First-principles data

When TiPt2S5Se in Cm (+0.75% axial strain in the [100] direction) is calculated with r2SCAN+D3(BJ), the cell volume per atom is 19.5 Å3/atom.
When Y2RuCo3 in R-3m is calculated with N12, the cell volume per atom is 15.3 Å3/atom.
We ran HSE06 on Rb2KAu3Bi2 in R-3m and found that its cell volume per atom is 34.8 Å3/atom.
When Ti4NbGa3 in I4/mmm is calculated with PBEsol, the cell volume per atom is 15.6 Å3/atom.
We ran r2SCAN on Au3Ag2Zn in Cmmm (-0.5% uniaxial strain along [100]) and found that its cell volume per atom is 16.9 Å3/atom.
When Y2CoPt in P4/mmm is calculated with r2SCAN, the cell volume per atom is 20.4 Å3/atom.
We ran PBEsol on NiAl3 in Pmmm and found that its cell volume per atom is 13.9 Å3/atom.
We ran r2SCAN on Mg2CoAl in P63/mmc and found that its cell volume per atom is 16.5 Å3/atom.